Simulation summary

Cr3W3Os2S8 (P1) / HSE06 / mixing enthalpy with respect to P-1 W3OsS4 and P-1 Cr3OsS4: -18.04 meV per atom